Calculated properties

| Formula | Case | Functional | Remark | log10 of the net rate per site in s⁻¹ at 150 °C, ignoring competing reactions | log10 of the net rate per site in s⁻¹ at 250 °C, ignoring competing reactions | log10 of the net rate per site in s⁻¹ at 350 °C, ignoring competing reactions |
|---|---|---|---|---|---|---|
| amorphous SiO₂ film surface with an areal OH density of 4.1/nm² | reaction O-[C4H12NSi]* + Hf(MeCp)2Me(OMe) → O-Hf(MeCp)2(OMe)* + [C4H12NSi]Me (Hf(MeCp)2Me(OMe) = methoxo(methyl)bis(methylcyclopentadienyl)hafnium) at a full inhibitor layer of bis(dimethylamino)dimethylsilane (bound by SiMe2(NMe2)2 + H* → SiC4H12N* + C2H7N; 2.1 per nm²), 1.45 nm² periodic slab, gas held at 10 Pa | transition-state theory on optB88-vdW//r2SCAN+rVV10 | not checked against measurements; a higher saddle may lie on the way; an unconfirmed saddle; one patch of a glass that a learned potential made; the slab has a lower form; with estimated vibrations | -22.5 | -18.6 | -15.9 |
| amorphous Si3N4 with 4.3 NH2 and 4.3 NH per nm² | reaction RuO4 → RuO4* (in which the surface's Si-N bond parts) at a full inhibitor layer of methanesulfonic acid (bound by MeSO3H + NH2* → CH3SO3* + NH3; 3.4 per nm²), less one molecule per cell,, 1.16 nm² cell, gas at 10 Pa | transition-state theory on r2SCAN+rVV10 | not checked against measurements; a structure isn't fully relaxed; from a constrained structure, not a true saddle; its edge-sharing tetrahedra may be unusually reactive; one patch of a glass that a learned potential made; the final products' energy is unknown; the slab has a lower form; with estimated vibrations | -35.2 | -28.3 | -23.6 |